First-principles data

With r²SCAN, we obtain for TiSi(101)/Si(001) contact with B dopant atoms on interfacial Si sites (1.69×10¹⁴ atoms/cm²) (remark: a lone dopant may differ; an idealized interface; this method failed its lab check) an energy relative to the main interface site (as an interstitial, in the interior of TiSi) of 0.42 eV and an energy relative to the main interface site (in place of Si, in the interior of TiSi) of 0.46 eV.